Simulation summary

Crystal; Symmetry; Method; Electron effective mass [m_e]
YAgMo2O8; C2/m; r2SCAN; 2.40
Ca2FeN2; C2/m; r2SCAN; 1.10
La2ZnCrO6; P-1; r2SCAN+U; 5.00
In4SnSe4; Pa-3; r2SCAN+rVV10; 0.15
Li3La2NpSe6; C2/m; r2SCAN+rVV10; 0.51
NaLi2AsS4; Pmn2_1; r2SCAN; 1.50
NaMo6Br13; P-1; r2SCAN+U+rVV10; 17.00
C12H11N3O5; P2_1; r2SCAN+rVV10; 18.00
C18H22CoN4O16; P-1; r2SCAN+rVV10; 11.00
Cs4AuI2Cl; P2/m; r2SCAN+rVV10; 0.70
Li3Sc3HfSe8; R-3m; r2SCAN; 0.72
NaTaSiO5; C2/c; r2SCAN; 1.40
AuCrO2; R-3m; r2SCAN+U; 0.85
Na3Dy3PaS8; R-3m; r2SCAN; 0.95
Y2Co(SO4)2(TeO3)2; P-1; r2SCAN+U; 12.00
SbF5; C2/c; r2SCAN+rVV10; 0.84
ZrVCl6; P-31c; r2SCAN+U+rVV10; 5.40
Rb2AmO4; I4/mmm; r2SCAN; 4.20
Ra2GdAg5S6; C2/m; r2SCAN; 0.65
C4H11AuBIN2; P-1; r2SCAN+rVV10; 1.20
KHgSbS3; C2/c; r2SCAN+rVV10; 0.60
ZnSnF6; P-31c; r2SCAN; 0.52
Co3Ti3Te2O16; Cm; r2SCAN+U; 3.60
Cs3Mg2H7; I4/mmm; r2SCAN; 0.75